Simulation summary

1. trigonal Li2HfBr6 [P-31c]: r²SCAN+rVV10 formation energy from the elements -1.67 eV/atom
2. tetragonal Ca2Zn4InGa3 [P-4m2]: r²SCAN average Ca Bader charge 1.40 e, average Zn Bader charge -0.30 e, average In Bader charge -0.12 e, average Ga Bader charge -0.49 e
3. rhombohedral K4Rh3IrS8 [R-3m], 193Ir Mössbauer spectroscopy: r²SCAN Ir Mössbauer isomer shift with respect to iridium metal -0.87 mm/s
4. CaLaPt4Sn2 [P-6m2]: r²SCAN abs. cross section per particle volume (small sphere in water, 400–700 nm) 24 μm²/μm³, abs. cross section per particle volume (small sphere in water, 700–1350 nm) 6.5 μm²/μm³
5. monoclinic Y3IrGa3 [C2/m]: r²SCAN total DOS at the Fermi energy calculated with SOC 0.40 per eV per atom
6. tetragonal K2TlAlO4 [I-4]: r²SCAN nearest-neighbour bond length d(Al–O) 1.77 Å, nearest-neighbour bond length d(Tl–O) 2.14 Å, nearest-neighbour bond length d(K–O) 2.62 Å
7. trigonal MgMn(OH)2Cl2 [P3m1]: r²SCAN+U+rVV10 E above hull 27 meV/atom, mass density 2.94 g/cm³
8. orthorhombic FeRuRh4 [Pmmm]: HSE06 calculated band-gap energy 0.00 eV
9. tetragonal GdPt2Ge2 [P4/nmm]: r²SCAN Gd 5d orbital occupancy per atom 2.1, gadolinium 5d band centre (filled states only, Fermi level at zero) -2.87 eV, Gd 4f orbital occupancy per atom 7.1, gadolinium 4f band centre (filled states only, Fermi level at zero) -5.81 eV, Pt 5d orbital occupancy per atom 9.0, platinum 5d band centre (filled states only, Fermi level at zero) -4.12 eV
10. triclinic NiSi3P2 [P1]: r²SCAN spectral reflectance R(λ) at 450 nm 49 %, spectral reflectance R(λ) at 550 nm 48 %, spectral reflectance R(λ) at 633 nm 47 %, spectral reflectance R(λ) at 650 nm 47 %
11. monoclinic CuZnAs2O7 [P21/c]: r²SCAN shifted to the HSE06 gap n(0) 1.79, ε_inf 3.21, 589 nm refractive index 1.82, long-wavelength birefringence 0.111, birefringence Δn at 589 nm 0.123, V_d 40
12. tetragonal BaGaAlTe4 [P4/nbm]: r²SCAN+rVV10 electron density-of-states effective mass 0.28 m_e, effective conduction band density of states (300 K) 3.6e+18 cm^-3, energy distance from the lowest conduction band to the next 1.59 eV, hole effective mass 0.80 m_e, density-of-states mass m_d* for holes 2.8 m_e, valence-band effective DOS at 300 K 1.2e+20 cm^-3
13. rhombohedral Y3Pt7Cu2 [R-3m]: r²SCAN Re(ε) at 633 nm -1.5, imaginary part of the dielectric function at 633 nm 22
14. orthorhombic BaSr2S3 [Immm]: r²SCAN + SOC depth of the split-off band below the valence-band maximum 0.12 eV, spin splitting ΔE_VB 0.00 meV, valence-band linear Rashba/Dresselhaus spin-splitting coefficient 0.00 eV Å, CB spin splitting 0.00 meV, spin-splitting strength α in the conduction band 0.00 eV Å
15. monoclinic LiTlSnSe2 [C2/m]: r²SCAN + SOC spin splitting ΔE_VB 0.00 meV, valence-band linear Rashba/Dresselhaus spin-splitting coefficient 0.00 eV Å, CB spin splitting 0.00 meV, spin-splitting strength α in the conduction band 0.00 eV Å
16. rhombohedral Na2BiInBr6 [R3]: r²SCAN shifted to the HSE06 gap + SOC n(0) 2.16, ε_inf 4.65, 589 nm refractive index 2.57, long-wavelength birefringence 0.009, birefringence Δn at 589 nm 0.025, threshold energy for direct absorption of 1 per micrometer 1.93 eV